Simulation summary

transition-state theory on r2SCAN+rVV10 predicts that the reaction O-[C3H9Si]* + MoOCl4 → O-MoOCl3* + [C3H9Si]Cl at a full inhibitor layer of (dimethylamino)trimethylsilane (bound by SiMe3(NMe2) + H* → SiC3H9* + C2H7N; 2.8 per nm²), less one molecule per cell, on a-SiO₂ slab with 4.1 surface OH per nm² (A = 1.45 nm², P = 10 Pa) (remark: not checked against measurements; from a constrained structure, not a true saddle; one patch of a glass that a learned potential made; the slab has a lower form; with estimated vibrations) has a log10 of the frequency factor for reaction of the adsorbed molecule in s⁻¹ at 400 °C of 12.4 and a log10(k/s⁻¹) from the adsorbed state at 400 °C of -2.1.
scalar-relativistic PBE0 predicts that an isolated neutral Se–Re atom pair (lowest state found, E(AB) − E(A) − E(B)) (remark: not checked against measurements) has a pair interaction energy at an interatomic distance of 0.8 Å of 516.8 eV and a pair interaction energy at an interatomic distance of 0.9 Å of 317.7 eV.